DFT results

| formula | symmetry | case | functional | remark | result | experimental value |
|---|---|---|---|---|---|---|
| NiN2O2F4 | C2/m | - | r2SCAN+rVV10 | - | net magnetic moment μ 0.0 Bohr magnetons per atom | - |
| Zn3TeSe2O4 | P1 | no spin | r2SCAN+rVV10 | - | atomic volume 17 A^3/atom | - |
| titanium dioxide (TiO2) | C2 | (40-3) surface plane | r²SCAN | - | γ_surf 0.9 J m⁻² | TiO2 (rutile, P42/mnm): mean surface energy 2.2 J/m² (surface enthalpy) |
| IrRuNiY | Cm | - | r²SCAN | - | atomic volume 16 A^3/atom | - |
| TiNi2SiO6 | P2_1/c | - | r2SCAN+U | the magnetic order is undecided | maximum on-site magnetic moment 1.72 Bohr magnetons; magnetization 0.22 T; energy by which FM order is favored over the best competing order -3 meV per magnetic atom | - |
| Hg3B2H8Te2 | C2 | - | HSE06 with spin-orbit coupling | - | theoretical bandgap 3.1 eV | - |
| V3TiB8 | P6/mmm | - | r²SCAN | - | atomic volume 8 A^3/atom | - |
| Pd3Sn2S2 | R-3m | - | r2SCAN+rVV10 | - | formation energy -0.5 eV/atom | - |